{"formula": "monoclinic MnK2P2S6", "sg": "P2_1/c, no. 14", "xc": "DFT-HSE06", "calculated bandgap energy [eV]": 3.43}
{"formula": "hexagonal ordered PtIn0.5Al0.5", "sg": "P6_3/mmc, no. 194", "xc": "DFT-r2SCAN", "calculated bandgap energy [eV]": 0.00}
{"formula": "K2AgPu3O12", "sg": "R-3m", "xc": "r2SCAN+U", "calculated bandgap energy [eV]": 1.32}
{"formula": "orthorhombic GaMn3V2", "sg": "Cmmm, no. 65", "xc": "DFT-r2SCAN", "calculated bandgap energy [eV]": 0.00}
{"formula": "monoclinic Pu", "sg": "P2_1/m, no. 11", "xc": "DFT-r2SCAN", "calculated bandgap energy [eV]": 0.00, "experimental value": "Pu (phase not stated): band gap 0 eV (metallic, no gap)"}
{"formula": "orthorhombic Ir3RhFe4", "sg": "Pmmm, no. 47", "xc": "DFT-r2SCAN", "calculated bandgap energy [eV]": 0.00}
{"formula": "triclinic C10H10Br2Cu2N2", "sg": "P-1, no. 2", "xc": "DFT-HSE06", "calculated bandgap energy [eV]": 2.03}
{"formula": "trigonal Y2Rb2Te3Se", "sg": "P3m1, no. 156", "xc": "DFT-HSE06", "calculated bandgap energy [eV]": 1.92}
{"formula": "monoclinic Ir4Rh3Fe2", "sg": "C2/m, no. 12", "xc": "DFT-r2SCAN", "calculated bandgap energy [eV]": 0.00}
{"formula": "monoclinic Ni2BaSb2", "sg": "C2/m, no. 12", "xc": "DFT-r2SCAN", "calculated bandgap energy [eV]": 0.00}
{"formula": "monoclinic IrSe2F", "sg": "C2/m, no. 12", "xc": "DFT-HSE06", "calculated bandgap energy [eV]": 1.12}
{"formula": "monoclinic IrLaCa2O6", "sg": "P2_1/c, no. 14", "xc": "DFT-HSE06", "calculated bandgap energy [eV]": 1.24}
{"formula": "tetragonal Sn8IrSr2", "sg": "P4/mmm, no. 123", "xc": "DFT-r2SCAN", "calculated bandgap energy [eV]": 0.00}
{"formula": "rhombohedral Rh3Mg2CaO8", "sg": "R3m, no. 160", "xc": "DFT-HSE06", "calculated bandgap energy [eV]": 0.11}
{"formula": "Li2LaAcF8", "sg": "I-4", "xc": "DFT-HSE06", "calculated bandgap energy [eV]": 9.55}
{"formula": "monoclinic Mo2Sc4C3S3", "sg": "C2/c, no. 15", "xc": "DFT-HSE06", "calculated bandgap energy [eV]": 0.00}